{"compound": "monoclinic-phase HfO2 (-111), bare prior to replacing O with 2 F (0.8 per square nanometre)", "system": "recoil ejection of F from the surface, outermost F atom with 3 F-Hf bonds to the surface, recoil along the outward surface normal, 1.31 nm² cell, 0 K", "method": "r2SCAN", "average F-Hf bond length to the surface before the kick [Å]": 2.54, "Bader effective charge of the struck fluorine atom before momentum transfer [e]": -0.76, "mean Bader charge on the bonded Hf neighbors before the kick [e]": 2.65}